DFT results

Task: estimate the Boltzmann equation in r2SCAN+rVV10 result for Ga4GeSb2Te (I-42m).
Answer: off-diagonal share of the lattice thermal conductivity at room temperature from r2SCAN Boltzmann transport 0.79 %, r2SCAN Boltzmann-transport lattice thermal conductivity anisotropy (highest/lowest direction) at room temperature 1.14, lattice contribution to the thermal conductivity along the least conducting axis at room temperature, calculated by solving the BTE with the r²SCAN functional 12.29 W/m·K, mean fractional phonon linewidth at room temperature from r²SCAN Boltzmann transport calculations 0.76 % and lattice thermal conductivity (κxx + κyy + κzz)/3 at room temperature (r2SCAN, BTE) 13.43 W/m·K

Q: What does r2SCAN+D4 give for Bi8Te3 (No. 166) (remark: only rough, in a semimetal)?
A: The Ep,mid/Ep,max of the three principal plasma energies is 1.

Task: estimate the AMSET, without screening, in r2SCAN with spin-orbit coupling result for chalcopyrite CuAlS2 (temperature: 900, carriers: electrons, doping: 19).
Answer: AMSET-calculated electron mobility μe at 900 K 32 cm2/V·s, Seebeck coefficient calculated with AMSET at 900 K and an electron concentration of 10¹⁹ cm⁻³ -430 μV/K and peak n-type thermoelectric power factor S²σ at 900 K from AMSET 27.8 μW/(cm K²)

Task: estimate the r2SCAN meta-GGA result for the (11-23) surface of Ga3O3(PO4) (R3m) (remark: may be polar).
Answer: γ_surf 1.4 J/m²

Q: What does r2SCAN meta-GGA give for HfZrSb (No. 139)?
A: The formation energy is -0.7 eV per atom.

Task: estimate the r2SCAN+rVV10 result for the (40-1) facet of As2Se3 (No. 12).
Answer: γ_surf 0.3 J/m²

Task: estimate the r2SCAN meta-GGA result for Cu8As (No. 139).
Answer: volumetric mass density 8.98 g/cm3, E_compound − E_competing phases 28 meV per atom, cohesion energy 3.75 eV per atom and Fermi-level density of states 0.32 per eV per atom

Task: estimate the time-dependent r2SCAN result for rutile FeF2 (No. 136).
Answer: main peak position of the TDDFT energy-loss function 23.8 eV

Q: What does HSE06 hybrid DFT give for Ca2La2In2N (No. 141) (remark: without scattering by electrons; metallic, and in good metals electrons carry most of the heat; the lattice part leaves out scattering by electrons, so may be too high)?
A: The a-axis lattice thermal conductivity at room temperature (BTE, HSE06) is 1.97 W/m·K, the b-axis lattice thermal conductivity at room temperature (HSE06, phonon BTE) is 1.97 W/m·K, the κL,c (300 K, BTE, HSE06) is 1.46 W/m·K, the HSE06-BTE average κ_lat at room temperature with no isotope scattering is 1.81 W/m·K and the lattice thermal conductivity along the most conductive direction at room temperature from the Boltzmann transport equation with HSE06 is 1.97 W/m·K.

Q: What does HSE06 hybrid DFT give for Li3As (No. 194)?
A: The calculated electronic band gap is 1.2 eV.

Q: What does r2SCAN meta-GGA give for Dy2V2O7 (No. 227)?
A: The volumetric mass density is 7.18 g/cm3, the E_compound − E_competing phases is 55 meV per atom and the Fermi-level density of states is 0.08 per eV per atom.

Task: estimate the r2SCAN meta-GGA result for Sc5AsSe5 (No. 12).
Answer: electrical resistivity due to phonon scattering at room temperature in the direction of highest conductivity (r²SCAN plus any spin-orbit coupling correction) 25.24 uOhm cm

Q: What does PBEsol, harmonic give for SrIr4Ge2 (No. 136) (element: Ge)?
A: The minimum PBEsol ω_opt at Γ (< 0 if imaginary) is 69 1/cm, the PBEsol maximum zone-center phonon frequency without the nonanalytic term is 245 1/cm, the min ωph(q) over cell-doubling q (PBEsol, < 0 if imaginary) is 42 1/cm, the most negative phonon frequency (PBEsol, 0 if no imaginary modes) is 0 1/cm, the maximum phonon frequency (PBEsol) is 248 1/cm and the average phonon wavenumber in GGA-PBEsol is 154 1/cm.

Q: What does r2SCAN meta-GGA give for the (012) facet of Dy4GaS2 (No. 63)?
A: The work function φ is 3.7 eV.

Task: estimate the DFT (PBEsol) result for Mn2Co3Si (No. 194).
Answer: G 120 GPa and Young's modulus (Y) 300 GPa

Task: estimate the r2SCAN+DMFT at 600 K with a fixed double counting result for CoGa (No. 4) (remark: with mostly assumed scattering).
Answer: paramagnetic DMFT electronic thermal conductivity at 600 K 13.8 W/m·K

Q: What does r2SCAN+U give for the (001) facet of scheelite-type BaMoO4?
A: The IP is 7.1 eV.

Q: What does r2SCAN meta-GGA give for Pd5Ge (No. 12)?
A: The calculated electronic band gap is 0.0 eV.

Q: What does r2SCAN+rVV10 give for the (110) facet of Al5Sb3Te3 (No. 25)?
A: The γ_surf is 0.7 J/m².

Task: estimate the r2SCAN+rVV10 result for Te2SeO7 (No. 31).
Answer: calculated electronic band gap 3.6 eV

Task: estimate the r2SCAN meta-GGA result for LaSc3Te6 (P21/m).
Answer: lattice contribution to the thermal conductivity at room temperature, maximized over direction (Boltzmann equation, r2SCAN functional) 2.27 W/m·K

Task: estimate the r2SCAN meta-GGA result for Ruddlesden-Popper Ba2ZrO4.
Answer: magnetic moment per atom 0.0 Bohr magnetons per atom

Q: What does r2SCAN meta-GGA give for Zr3GaO (No. 63)?
A: The Ep,mid/Ep,max of the three principal plasma energies is 0.60, the solar absorptivity of a planar surface is 46 %, the luminous transmittance in daylight (200 nm film) is 0.00 %, the −ε1/ε2 at 555 nm is 0.00, the optical reflectance for 555 nm light is 49 % and the absolute reflectance anisotropy between polarizations at 555 nm is 6 points.

Task: estimate the r2SCANh result for Cs2SnAs2 (No. 72).
Answer: calculated electronic band gap 1.8 eV